DFT results

Task: estimate the DFT-PBEsol result for the (001) facet of PdSe₂ (Pa-3) (9.4-Å-thick slab).
Answer: average nearest-neighbor distance ⟨dNN⟩ 2.451 Å, extent of the slab's atomic coordinates along the surface normal 7.706 Å and shortest interatomic distance 2.387 Å